Sn5SiC4 (R3m) was studied in r2SCAN+rVV10, where its cell parameter a equals 3.117 Å, its lattice constant c equals 60.92 Å, its ρ_calc equals 6.509 g/cm³, its average nearest-neighbour interatomic distance equals 2.207 Å, its shortest bond length from C to its first coordination sphere equals 1.506 Å and its first-shell C bond distance (max.) equals 1.870 Å.

Within r2SCAN, Rb2PdS2 (Cmc21) is found to have a calculated Eg^dir of 1.739 eV.

Within PET-OMat-S (machine-learned potential), Mg2RuFeO6 (#146) (R3 configuration, 23% heteroatomic pairs) is found to have an atomic volume of 10.7 Å³/atom.

Cu3AuS2 (#155) was studied in LDA, where its average electron effective mass equals 0.60 m₀.

Within PBEsol, YbPdAs (P-62m) (at 2 GPa) (remark: doubtful: the pseudopotential, basis or grid may have caused an error) is found to have an electronic density of states near the Fermi level (within about 0.2 eV) of 0.480 states/eV per atom.

C5H12Cl2N4OZn (#2) (external pressure of 6 GPa) was studied in r2SCAN+D3(BJ), where its calculated Eg^dir equals 4.601 eV.

Within r2SCAN, Sr3NbFe2O9 (#164) is found to have a net magnetization of 0.58 μ_B/atom.

Within HSE06, BeMg2Se2Te (#156) is found to have an atomic volume of 25.0 Å³/atom.

Within r2SCAN, Fe9Ge (C2/m) (+1.6% uniaxial strain along [001]) is found to have a calculated Eg of 0.00 eV.

W2Mo2P5As3 (#8) (external pressure of 1.5 GPa) was studied in MS1, where its electronic density of states near the Fermi level (within about 0.4 eV) equals 0.196 states/eV per atom.

NiCo6Ag (#123) was studied in MACE-MPA-0 (machine-learned potential), where its atomic volume equals 11.8 Å³/atom.

Within LDA (VWN), Eu2AuGe (#225) (under +1.5% shear between [001] and [110]) is found to have an electronic density of states near the Fermi level (within about 0.2 eV) of 2.905 states/eV per atom, a Fermi-surface average of vF of 0.930 10⁵ m/s, a spin polarization near the Fermi level of 82.65 % and a largest on-site spin moment of 6.646 μ_B.

Within SCAN, Mo4RhPt (#216) is found to have an electronic density of states near the Fermi level (within about 0.2 eV) of 0.779 states/eV per atom.

C10H24P2O4 (C2/m) (+2% uniaxial strain along [001], other dimensions held) was studied in HSE06+D3(BJ), where its calculated Eg^dir equals 5.080 eV.

MnFe3B4 (C2/c) was studied in MACE-MPA-0 (machine-learned potential), where its compression modulus equals 220 GPa.

Within CAM-B3LYP, Tl2InBr4Cl (#107) is found to have a calculated Eg of 6.63 eV.